Simulation summary

a CoO6SeSr(11-20) slab (space group P312) (9.7 Å film) was studied in GGA-PBEsol, where its theoretical bandgap equals 0.15 eV.

a FePdSi2Y(100) slab (space group I-4m2) (7.9 Å film) was studied in GGA-PBEsol, where its theoretical bandgap equals 0.00 eV.